Simulation summary

## Zr4Ta4SiGe3 (Amm2, no. 38)
DFT (r2SCAN) results
average nearest-neighbor distance around Si (CN = 9): 2.781 Å